Simulation summary

Hf-site Sc near the a-HfO2/a-SiO2 interface, interface 2, depth 0.0 Å into a-HfO2, 7 oxygen neighbors / HSE06 (remark: one site in one model) / M_tot (spin) for charge state +1 0.00 Bohr magnetons / shortest bond length of the Sc atom, to O, charge state +1 1.986 Å / IAO charge of the Sc atom, charge state +1 1.47 e
Si(110) with adsorbed H covering the rest of the surface, band of the antisymmetric C-H stretch of CH3 bonded to Si (2 modes per cell) at the reacting site after the step SiH3CH3(g) → SiH3* + CH3* (at two bonded surface atoms (bare Si and bare Si)), in-plane cell area of 1.3 nm² / r2SCAN+rVV10 (remark: the product may have lower forms) / harmonic wavenumber of the lowest mode in the band 3101 cm-1 / harmonic frequency ω of the band's highest-frequency mode 3117 cm-1
multilayer MoS2 with 4 layers in AbA/BcB/CaC/BcB registry, stacking listed bottom to top, anions in uppercase / rev-vdW-DF2 (remark: not checked against measurements; this method probably binds layers somewhat too strongly) / areal binding energy per interlayer interface 22.66 meV/Å²
hydrolysis of the Si–O bond in the SiGe cluster model SiH2(GeH3)-OH by H2O in aqueous solution, +3 explicit H2O, pure H2O, associative / PBE0-D3(BJ)/SMD//B3LYP-D4 (remark: this method missed its lab check; in ωB97M-V/SMD it lies below a neighboring minimum, so is no barrier from that side) / Gibbs free energy of the first transition state (Si-O bond formation and 2 H transfers) relative to the separated reactants at 25 °C 83.7 kJ mol⁻¹ / Gibbs free energy of TS2 (Si–O bond cleavage with 2 H transfers) relative to the separated reactants at 25 °C 83.5 kJ mol⁻¹